the gas-phase dissociative ionization e⁻ + BMe(PH3) → BMe + PH3⁺ + 2 e⁻ by B2GP-PLYP-D3(BJ)//ωB97X-D3(BJ) (remark: not checked against measurements; a ground state's spin is unsure) => reaction threshold energy from thermochemistry at 0 K 9.93 eV
the gas-phase dissociative ionization e⁻ + MoCl3(OEt) → MoCl2(OEt)⁺ + Cl + 2 e⁻ by ωB97M-V//ωB97X-D3(BJ) (remark: not checked against measurements) => reaction threshold energy from thermochemistry at 0 K 11.28 eV
gas-phase dissociative ionization e⁻ + InMe3(OH2) → InMe2(OH2)⁺ + CH3 + 2 e⁻ by ωB97M-V//ωB97X-D3(BJ) (remark: not checked against measurements) => reaction threshold energy from thermochemistry at 0 K 7.96 eV
the gas-phase dissociative ionization e⁻ + Mo(MeCp)(CO) → Mo(CO) + MeCp⁺ + 2 e⁻ by PBE0-D3(BJ)//ωB97X-D3(BJ) (remark: not checked against measurements; a ground state's spin is unsure) => reaction threshold energy from thermochemistry at 0 K 11.84 eV
the gas-phase dissociative ionization e⁻ + WF4(NH2) → WF3(NH2) + F⁺ + 2 e⁻ by B2GP-PLYP-D3(BJ)//ωB97X-D3(BJ) (remark: not checked against measurements) => reaction threshold energy from thermochemistry at 0 K 22.66 eV
gas-phase dissociative ionization e⁻ + MoMe(CO)2 → Mo(CO)2 + CH3⁺ + 2 e⁻ by PBE0-D3(BJ)//ωB97X-D3(BJ) (remark: not checked against measurements; a ground state's spin is unsure) => reaction threshold energy from thermochemistry at 0 K 12.52 eV
formation of the Ta(OH)2⁺/O⁻ ion pair in electron collisions with free TaO(OH)2 molecules by B2GP-PLYP-D3(BJ)//ωB97X-D3(BJ) (remark: not checked against measurements; a ground state's spin is unsure) => reaction threshold energy from thermochemistry at 0 K 13.53 eV
gas-phase ion-pair formation e⁻ + HfCp(OH)2 → HfCp(OH)⁺ + OH⁻ + e⁻ by ωB97M-V//ωB97X-D3(BJ) (remark: not checked against measurements) => reaction threshold energy from thermochemistry at 0 K 9.84 eV
electron-attachment-induced PF3 loss from gas-phase Mo(CO)3(PF3) giving Mo(CO)3⁻ by ωB97M-V//ωB97X-D3(BJ) (remark: not checked against measurements) => reaction threshold energy from thermochemistry at 0 K 0.33 eV
the gas-phase dissociative ionization e⁻ + tBuCHO → tBu + HCO⁺ + 2 e⁻, parent molecule: 2,2-dimethylpropanal by B2GP-PLYP-D3(BJ)//ωB97X-D3(BJ) (remark: this method's mean absolute error is over its lab check's limit) => reaction threshold energy from thermochemistry at 0 K 11.49 eV
the gas-phase dissociative electron attachment e⁻ + SrMe2 → SrMe⁻ + CH3 by r²SCAN-D4//ωB97X-D3(BJ) (remark: not checked against measurements) => reaction threshold energy from thermochemistry at 0 K 1.05 eV
gas-phase reaction e + Ga(OAc) → Ga⁺ + OAc + 2e by CCSD(T)//ωB97X-D3(BJ) (remark: not checked against measurements) => reaction threshold energy from thermochemistry at 0 K 10.74 eV